Simulation summary

crystal; space group; theory; ⟨ω_p⟩ [eV]
Er3NiAl3Ge2; P-62m, hexagonal; r²SCAN, from the Fermi surface; 3.21
ScAl2; Cmmm, orthorhombic; r²SCAN, from the Fermi surface; 4.17
NiGe2; Cmce, orthorhombic; r²SCAN, from the Fermi surface; 5.18
Ta2Al3; C2/m, monoclinic; r²SCAN, from the Fermi surface; 4.07
HfZnAl; Imma, orthorhombic; r²SCAN, from the Fermi surface; 3.20
UIr2; Fd-3m; r²SCAN, from the Fermi surface; 3.47
Co4Ga3Ge; R3, rhombohedral; r²SCAN, from the Fermi surface; 2.32
MnIr3Al4; Pmmm; r²SCAN, from the Fermi surface; 4.29
Ba2Rh12Sb7; P-6; r²SCAN, from the Fermi surface; 1.55
YCuAl; P-62m, hexagonal; r²SCAN, from the Fermi surface; 3.83